Computed values

r2SCAN+rVV10 predicts that W(110) on top of Li3PO4(010) has a vertical distance across the interface of 2.42 Å. r2SCAN+rVV10 predicts that Au(001) on top of LaGaO3(120) has a vertical distance across the interface of 1.72 Å. r2SCAN+rVV10 gives Co(0001) on top of LiGaO2(010) a vertical distance across the interface of 1.44 Å. r2SCAN+rVV10 predicts that La(001) on Hf-ended SrHfO3(101) (orthorhombic perovskite structure) has a vertical distance across the interface of 1.84 Å. r2SCAN+rVV10 predicts that CuAu(101) on top of polar orthorhombic hafnia-structured HfO2(110) has a vertical distance across the interface of 2.14 Å. r2SCAN+rVV10 gives Rh(111) on top of Pd2Si(0001) a vertical distance across the interface of 1.56 Å. r2SCAN+rVV10 gives Os(0001) on top of baddeleyite-structured ZrO2(−111) a vertical distance across the interface of 1.94 Å. r2SCAN+rVV10 gives Ni(111) on MgTiO3(10−14) (ilmenite structure) a vertical distance across the interface of 1.50 Å. r2SCAN+rVV10 gives Ni(001) on top of Hf-terminated SrHfO3(101) a vertical distance across the interface of 2.02 Å. r2SCAN+rVV10 predicts that Cu(111) on top of layered boron nitride-structured BN(0001) has a vertical distance across the interface of 3.39 Å. r2SCAN+rVV10 predicts that Rh(111) on top of Na2O(111) has a vertical distance across the interface of 2.86 Å. r2SCAN+rVV10 gives Al(001) on Al-ended V2AlC(0001) (211 MAX structure) a vertical distance across the interface of 2.25 Å.